DFT results

When P on Si's site next to Ti on Hf's site in HfSiO4 (I41/amd) (charge 0, spin 1/2, about C2v symmetry, nucleus: O with 1 P at 1.52 Å, 1 Hf at 2.16 Å and 1 Ti at 2.62 Å, 2.62 Å from the atom with the most spin, mean of 2 alike) is calculated with DD-PBE0 on HSE06 geometries, the a_iso(¹⁷O) is -12.2 MHz, the anisotropic ¹⁷O hyperfine coupling constant b (A∥ = a + 2b) is -1.35 MHz, the ¹⁷O quadrupole coupling constant is -5.97 MHz and the atomic spin population (Voronoi partitioning) is 0.010 electrons.
When a surface O atom (bonded to 2 H and Hf; donating an H bond to O; 0.1 Å above the adsorbate-free surface's top heavy atom) beside reacted SF4 (split into F3S (on O) and F (on Hf)) on hydroxylated monoclinic HfO2(-111), with 2.3 terminal OH and 2.3 bridging OH per nm² (coverage 0.76 per nm²) is calculated with r2SCAN+rVV10 (remark: other products may be lower), the O-H bond length (min) is 0.97 angstrom, the distance from O to its farthest bonded H neighbor is 0.99 angstrom, the bond length d(O-Hf) is 2.25 angstrom and the H···O distance as donor D in D–H···O is 1.80 angstrom.
We ran ωB97M-V/SMD//B3LYP-D4 on HF-induced Ge-Ge bond breaking in Ge(GeH3)(OH)2-GeH3 (a germanium cluster model) in water (2 more waters included explicitly, 1 mol dm⁻³ etchant, proceeds directly with no adduct) (remark: this method missed its lab check; in ωB97M-V/SMD it lies below a neighboring minimum, so is no barrier from that side) and found that its free energy of the hydrogen-transfer transition state TS2 with respect to the isolated reactants at 25 °C is 122.7 kJ/mol.
When an O atom (bonded to 2 In and 2 Zn; 2.70 Å from the defect) at interstitial H (charge -1; as H on metal; nearest metals In at 1.8 Å, Zn at 2.0 Å, Ga at 2.7 Å, In at 2.8 Å and Zn at 2.9 Å) in amorphous 3:1:2 indium-gallium-zinc oxide is calculated with DFT (r2SCAN) (remark: such values missed their lab check; a learned potential made the glass; usually not the lowest form at this charge; includes a lasting rearrangement of the glass), the ¹⁷O QCC (C_Q) is 2.41 MHz and the EFG asymmetry parameter η is 0.66.
When Ag substituting for In in cubic In2O3 (In site, CN = 6 (O), d_avg = 2.18 Å, M = 1 μB (q = +1), 0 μB (q = 0), metastable at q = 0) is calculated with DD-r2SCAN (remark: a lower electronic state was found; the host also self-traps holes; such values missed their lab check), the vertical optical emission energy, defect to valence band, charge 0 before capture is 0.62 eV and the vertical optical ionization energy, hole to the valence band, initial charge state +1 is 2.43 eV.
When an In atom (bonded to 5 O; 3.66 Å from the defect) at an O vacancy with one H 2.9 Å away (charge -1; as H on metal; the missing O was bonded to 4 Zn; the metals nearest to the vacant site are Zn at 1.1 Å, Zn at 1.6 Å, Zn at 2.2 Å, Zn at 3.2 Å and Zn at 3.3 Å) in amorphous 1:1:4 indium-gallium-zinc oxide is calculated with DFT (r2SCAN) (remark: not checked against measurements; a learned potential made the glass; metals trap two of the electrons, and in HSE06 such forms are almost never as stable as charge +1; includes a lasting rearrangement of the glass; without the cell's charged background, about 0.2 eV higher per unit of positive charge; with the core hole its sign may differ), the In 1s XPS binding energy shift (initial-state approximation) referenced to the mean of all In sites in the defect-free film is 0.10 eV and the initial-state chemical shift of the In 1s XPS binding energy from the same atom's defect-free value is 0.02 eV.
We ran r2SCAN on HSE06 geometries on a Si–Mg defect pair (Si_C–Mg_Si) in 4H-SiC (P6_3mc, #186) (4H polytype, charge +1, spin 1/2, on the hexagonal site of Si and the quasi-cubic site of C, about Cs symmetry, nucleus: C with 4 Si at 1.88 to 1.90 Å, 3.24 Å from the atom with the most spin, mean of 2 alike) (remark: this charge is never the stable one; in a test radical the isotropic part was over 25% off the all-electron value) and found that its isotropic ¹³C hyperfine coupling constant is 27.1 MHz and its ¹³C anisotropic hyperfine parameter b (A∥ = a + 2b) is 6.61 MHz.
We ran DFT (r2SCAN) on layered hexagonal (held flat) AlN with Zn on 8.33% of the cation sites and Ti on 8.33% of the cation sites (clamped to the wurtzite phase's (0001) plane at -1% biaxial strain, one quasi-random Al40Zn4Ti4N48 cell) (remark: not checked against measurements) and found that its a-axis lattice constant is 3.110 angstrom and its c-axis lattice parameter is 4.539 angstrom.